First-principles data

Rh2CoAl3 (Cmmm)
functional: DFT-r2SCAN
calculated energy gap: 0.0 eV

CuAgIn2Te4 (Pm), 1 + 1 superlattice
functional: DFT-HSE06
cell volume per atom: 33 Å3/atom

Co2NiCuAl4 (Pmm2)
functional: DFT-PBEsol
D(E) averaged from about 0.4 eV below to about 0.4 eV above EF: 0.429 states/eV per atom

Rh3Ir (P63/mmc)
functional: DFT-r2SCAN
cell volume per atom: 14 Å3/atom

ordered PbSe0.5S0.5 (P4/mmm), superlattice with a 3 + 3 repeat
functional: DFT (LDA)
cell volume per atom: 26 Å3/atom

Be4CoAl (F-43m)
functional: mBJ
reciprocal of the direction-averaged inverse hole effective mass: 0.315 m₀
optical transition energy (median): 2.165 eV

GdLuO3 (P3m1), superlattice with a 1 + 1 repeat
functional: r2SCANh
largest atomic spin magnetic moment: 6.776 μ_B

Mg2TiVIr2Zn2 (P-4m2), superlattice with a 1 + 1 repeat
functional: SevenNet-0 (machine-learned potential)
E_f: -0.3 eV atom⁻¹